Simulation summary

Crystal; Space group; System; Functional; Result; lab value
IrRu2W; Cmcm, #63; wavelength: 633, thickness: 10; DFT (r2SCAN); "lowest plasma energy ħω_p over all polarisations 4.76 eV; second-highest principal plasma energy divided by the highest 0.94; optical reflectivity at a wavelength of 633 nm 58 %; −Re(ε)/Im(ε) at a wavelength of 633 nm 0.00; L* 82; CIELAB red–green component -1"; -
orthorhombic TiLa2O5; -; -; hybrid DFT (HSE06); net magnetization 0.00 μ_B/atom; -
orthorhombic TiCaO3; -; -; hybrid DFT (HSE06); calculated band gap 3.92 eV; band gap 3.4 eV (ceramic, approximate)
CuYSb; P63/mmc, #194; -; DFT (r2SCAN); "shear modulus 53 GPa; tensile modulus 131 GPa"; -
β-SnB4O7; -; -; DFT (r2SCAN); net magnetization 0.00 μ_B/atom; -
AmY7B16; P6/mmm, #191; -; DFT (r2SCAN); "density ρ 5.88 g cm⁻³; formation energy ΔE_cp relative to the most competing phases 51 meV per atom; cohesion energy 6.00 eV/atom; density of states at the Fermi level 0.33 per eV per atom"; -
ordered In0.75Al0.25N; I-42m, #121; (1 0 2) surface; r2SCAN+rVV10; surface energy γ 1.93 J/m2; -
OsReB3; P63mc, #186; -; DFT (r2SCAN); "shear modulus 257 GPa; tensile modulus 622 GPa"; -